Task: estimate the r2SCAN on r2SCAN+rVV10 geometries result for a surface Ta atom (bonded to 10 Ta, and to Cl and Si of the adsorbate; 0.1 Å above the adsorbate-free surface's top heavy atom; one of 2 alike) beside reacted SiH2Cl2 (split into SiH (on Ta), H (on Ta) and 2 × Cl (on Ta)) on bare Ta(110) (coverage 0.81 per nm²) (remark: other products may be lower).
Answer: ground-state Bader charge of Ta 0.38 e, final-state Bader charge of Ta, including the core-hole charge -0.36 e and highest minus lowest initial-state Ta 4f7/2 core-level shift (CLS) among like atoms 0.05 eV

Q: What does r2SCAN on r2SCAN+rVV10 geometries give for a Ta atom (in C8H24N4Ta; bonded to 4 N, and to O of the surface) of the adsorbed product of the step O-H* + Ta(NMe2)5 → O-Ta(NMe2)4* + HNMe2 on (OH + H)/Ge(100)-(2×1) (one pair per dimer, all OH on one side of the row) (coverage 0.78 × 10¹⁴ cm⁻²) (remark: the product may have lower forms)?
A: The ground-state Bader charge of Ta is 2.61 e, the final-state Bader charge of Ta, including the core-hole charge is 2.33 e and the screening electrons gained by the adsorbate with the core hole (Bader count, which overstates charge transfer) is 0.27.